{"compound": "quartz (silicon(IV) oxide)", "space_group": "P3₂21, No. 154", "system": "F on the O site adjacent to Zr on the Si site, defect charge of +1", "method": "r2SCAN meta-GGA", "remark": "such values missed their lab check", "defect-induced change in the 1s binding energy of one oxygen atom 1.8 Å from the center of the defect (initial-state model, relative to the perfect crystal) [eV]": 0.50, "initial-state O 1s core-level binding-energy shift relative to the perfect crystal (single atom 1.9 Å from the defect center, lower value of the 2 inequivalent sites at that distance) [eV]": 0.57, "initial-state O 1s core-level binding energy shift relative to the pristine crystal for an atom 1.9 Å from the defect center (higher value of 2 inequivalent site types at that distance) [eV]": 0.64, "defect-induced change in the 2p binding energy of one silicon atom 3.0 Å from the center of the defect (initial-state model, relative to the perfect crystal) [eV]": 0.78, "initial-state Si 2p core-level binding-energy shift relative to the perfect crystal (single atom 3.3 Å from the defect center, lower value of the 2 inequivalent sites at that distance) [eV]": 0.54, "initial-state Si 2p core-level binding energy shift relative to the pristine crystal for an atom 3.3 Å from the defect center (higher value of 2 inequivalent site types at that distance) [eV]": 0.71}
{"compound": "monoclinic HfO2", "space_group": "P21/c", "system": "F on O's site next to a vacancy of Hf, charge -3, on the O site with 3 Hf at 2.04 to 2.14 Å", "method": "r2SCAN meta-GGA", "remark": "such values missed their lab check", "defect-induced change in the 1s binding energy of one oxygen atom 2.3 Å from the center of the defect (initial-state model, relative to the perfect crystal) [eV]": -1.14, "initial-state O 1s core-level binding-energy shift relative to the perfect crystal (single atom 2.4 Å from the defect center, lower value of the 2 inequivalent sites at that distance) [eV]": -1.44, "initial-state O 1s core-level binding energy shift relative to the pristine crystal for an atom 2.4 Å from the defect center (higher value of 2 inequivalent site types at that distance) [eV]": -1.32, "defect-induced change in the 1s binding energy of one oxygen atom 2.8 Å from the center of the defect (initial-state model, relative to the perfect crystal) [eV]": -1.37, "defect-induced change in the 1s binding energy of one oxygen atom 3.0 Å from the center of the defect (initial-state model, relative to the perfect crystal) [eV]": -1.31, "defect-induced change in the 1s binding energy of one oxygen atom 3.1 Å from the center of the defect (initial-state model, relative to the perfect crystal) [eV]": -0.44}
{"compound": "monoclinic zirconium(IV) oxide", "space_group": "P2₁/c, No. 14", "system": "C on the O site adjacent to N on the O site, defect charge +1, O site with CN = 3, host d(O–Zr) = 2.05–2.16 Å", "method": "r2SCAN meta-GGA", "remark": "such values missed their lab check", "defect-induced change in the 1s binding energy of one oxygen atom 3.4 Å from the center of the defect (initial-state model, relative to the perfect crystal) [eV]": 0.50, "defect-induced change in the 1s binding energy of one oxygen atom 3.5 Å from the center of the defect (initial-state model, relative to the perfect crystal) [eV]": 0.17, "defect-induced change in the 1s binding energy of one oxygen atom 3.6 Å from the center of the defect (initial-state model, relative to the perfect crystal) [eV]": 0.26, "defect-induced change in the 1s binding energy of one oxygen atom 4.0 Å from the center of the defect (initial-state model, relative to the perfect crystal) [eV]": 0.34, "defect-induced change in the 1s binding energy of one oxygen atom 4.4 Å from the center of the defect (initial-state model, relative to the perfect crystal) [eV]": 0.34}
{"compound": "bixbyite diindium trioxide", "system": "C on the O site adjacent to the H interstitial, defect charge of -1", "method": "r2SCAN meta-GGA", "remark": "such values missed their lab check", "defect-induced change in the 1s binding energy of one oxygen atom 2.5 Å from the center of the defect (initial-state model, relative to the perfect crystal) [eV]": -0.54, "defect-induced change in the 1s binding energy of one oxygen atom 2.8 Å from the center of the defect (initial-state model, relative to the perfect crystal) [eV]": -0.72, "initial-state O 1s core-level binding-energy shift relative to the perfect crystal, averaged over 2 atoms 2.9 Å from the defect center [eV]": -0.47, "initial-state O 1s core-level binding-energy shift relative to the perfect crystal (single atom 3.4 Å from the defect center, lower value of the 2 inequivalent sites at that distance) [eV]": -0.58, "initial-state ΔEB(O 1s) w.r.t. perfect crystal (avg. of 2 atoms at r = 3.4 Å from defect center, higher-valued of 2 site types at this r) [eV]": -0.49}
{"compound": "hafnium zirconate (HfZrO₄)", "space_group": "Pc, No. 7", "system": "Al on the Zr site adjacent to Al on the Zr site, ferroelectric orthorhombic phase with alternating (001) planes of Hf and Zr, q = -2", "method": "r2SCAN meta-GGA", "remark": "such values missed their lab check", "defect-induced change in the 1s binding energy of one oxygen atom 3.8 Å from the center of the defect (initial-state model, relative to the perfect crystal) [eV]": -0.99}
{"compound": "indium gallium zinc oxide (InGaZnO₄)", "space_group": "P2/m, No. 10", "system": "interstitial O, Ga/Zn order: rows, defect charge: 0, site: O, coordination: 1 × Ga at 1.94 Å, 3 × In at 2.21–2.23 Å", "method": "r2SCAN meta-GGA", "remark": "such values missed their lab check", "defect-induced change in the 1s binding energy of one oxygen atom 3.8 Å from the center of the defect (initial-state model, relative to the perfect crystal) [eV]": 0.18, "defect-induced change in the 1s binding energy of one oxygen atom 3.9 Å from the center of the defect (initial-state model, relative to the perfect crystal) [eV]": -0.17, "defect-induced change in the 1s binding energy of one oxygen atom 4.7 Å from the center of the defect (initial-state model, relative to the perfect crystal) [eV]": -0.25, "defect-induced change in the 1s binding energy of one oxygen atom 4.8 Å from the center of the defect (initial-state model, relative to the perfect crystal) [eV]": -0.24}
{"compound": "alpha-Al2O3", "space_group": "R-3c", "system": "Ga on Al's site next to a vacancy of Al, charge -3", "method": "r2SCAN meta-GGA", "remark": "such values missed their lab check", "defect-induced change in the 1s binding energy of one oxygen atom 4.3 Å from the center of the defect (initial-state model, relative to the perfect crystal) [eV]": -2.15, "initial-state O 1s core-level binding-energy shift relative to the perfect crystal (single atom 4.5 Å from the defect center, lower value of the 2 inequivalent sites at that distance) [eV]": -2.14, "initial-state O 1s core-level binding energy shift relative to the pristine crystal for an atom 4.5 Å from the defect center (higher value of 2 inequivalent site types at that distance) [eV]": -0.85}